Calculated properties

monoclinic In1 O6 Y3 (Pc) / r2SCAN+D3(BJ) / ΔE_mix vs. Pbcn In2O3 and Pbcn Y2O3 9.707 meV atom⁻¹
triclinic In3 O12 Y5 (P1) / LDA (remark: doubtful: it includes the strain energy of another functional's geometry) / ΔE_mix vs. Pbcn In2O3 and Pbcn Y2O3 5.807 meV atom⁻¹